DFT results

Q: What does one-shot HSE06 on r2SCAN+rVV10 orbitals and geometries give for a t-HfO2 (101) slab in vacuum (P42/nmc, 6 cation layers) (indexed on a 3.6 × 3.6 × 5.2 Å cell, bare, doped with 1 Ce for Hf per 45 Å² cell, dopants in the second cation layer) (remark: not checked against measurements; the doped film is only metastable)?
A: The solution energy (taking up fluorite CeO2 and giving off monoclinic HfO2) is 0.263 eV per Ce.